wurtzite AlN with Be on 8.33% of the cation sites and Hf on 8.33% of the cation sites, stress-free, one quasi-random Al40Be4Hf4N48 cell, uniform polarization reversal through the layered hexagonal structure by LDA (remark: not checked against measurements) => switching barrier 141.1 meV per formula unit, energy of the reversed state relative to the start, with the dopants left in place -5.7 meV per formula unit, spontaneous polarization (half the charge switched along c) 127.6 μC/cm²
ZrSi2 (zirconium disilicide) [Cmcm], vacancy-mediated hafnium diffusion, on Zr's site, paired with a vacancy of Zr, axes c < a < b by optB86b-vdW on r2SCAN geometries (remark: not checked against measurements; activation energies built on it missed their lab check) => migration barrier (within the (010) plane) 5.27 eV, upper bound on the migration barrier (in all three dimensions) 5.93 eV, top of the highest hop in which the guest moves (above the lowest guest-vacancy pair) 5.26 eV
amorphous ternary oxide containing gallium and zinc in a mole ratio of 1 to 1, O atom (of a hydroxyl; neighbours Zn at 1.94 Å (which has 4 O), Zn at 2.08 Å (4 O), Zn at 2.20 Å (4 O); H at 0.968 Å; 0.97 Å from the defect) at interstitial H (charge +1; as a hydroxyl; nearest metals Zn at 2.3 Å, Zn at 2.4 Å, Zn at 2.4 Å, Zn at 2.6 Å and Ga at 3.6 Å) by r2SCAN (remark: not checked against measurements; a learned potential made the glass; without the cell's charged background, about 0.2 eV higher per unit of positive charge; with the core hole its sign may differ) => initial-state O 1s binding-energy shift (relative to its element's mean in the defect-free film) 1.09 eV, initial-state O 1s binding-energy shift (relative to the same atom without the defect) 1.34 eV
gas-phase formation of Ge(OH)4 and H2 from GeH(OH)3 and H2O by protonolysis by CCSD(T)//ωB97X-D3(BJ) => reaction enthalpy at 298 K -40.2 kJ/mol
bare β-Ga2O3(010), O atom (bonded to C, and to Ga of the surface) of intact adsorbed acetylacetone (enol), coverage 0.73 per nm² by r2SCAN on r2SCAN+rVV10 geometries (remark: the surface is metastable, as it has a lower form; at best metastable, as a reacted form is lower; a bond of the surface opens) => Bader charge of O (ground state) -1.24 e, Bader charge of O (with the core hole, counting its charge) -0.73 e, adsorbate's gain of Bader electrons with the core hole (which overstates the charge transfer) 0.31
Sr-site co-substituted SrZrO3 perovskite (1 La + 1 Li, 8-f.u. cell), lowest arrangement found, stress-free, space group Pm, pseudocubic axes a ≤ b ≤ c by LDA (remark: not checked against measurements; includes local shifts around the defects) => mean polar displacement of Zr along a 0.028 Å, mean polar displacement of Zr along b 0.000 Å, mean polar displacement of Zr along c 0.055 Å
amorphous InGaZnO_x (In/Ga/Zn molar ratio 1/4/1), O atom (bonded to 3 Ga; to 2 Ga and 1 Zn without the defect; 2.73 Å from the defect) at interstitial H (charge -1; as H on metal; nearest metals Ga at 1.8 Å, In at 1.9 Å, Ga at 2.2 Å, Ga at 3.2 Å and Ga at 3.3 Å) by r2SCAN (remark: such values missed their lab check; a learned potential made the glass; usually not the lowest form at this charge; includes a lasting rearrangement of the glass) => quadrupole coupling C_Q of ¹⁷O 5.30 MHz, field-gradient asymmetry η 0.66
amorphous InGaZnO_x (In/Ga/Zn molar ratio 1/2/1), O atom (bonded to 1 In and 2 Ga; 3.02 Å from the defect) at an O vacancy holding two H (charge +2; as one H on metal and a hydroxyl; the missing O was bonded to 2 Ga and 1 Zn; nearest metals Ga at 1.7 Å, Zn at 2.1 Å, Ga at 2.9 Å, Ga at 3.1 Å and Zn at 3.3 Å) by LAK on r2SCAN geometries (remark: such values missed their lab check; a learned potential made the glass; includes a lasting rearrangement of the glass) => quadrupole coupling C_Q of ¹⁷O 4.26 MHz